Calculated properties

At the rev-vdW-DF2 level, MoOF2 adsorbed on Mo(111) shows a shortest Mo_ads–Mo_surf distance of 2.52 Å, a d$_{min}$(F–Mo), adsorbate F to surface Mo of 2.05 Å, a d$_{min}$(O–Mo), adsorbate O to surface Mo of 2.05 Å, a largest Mo-F bond length inside the adsorbate of 2.19 Å and a d(Mo–O) in the adsorbate of 1.97 Å.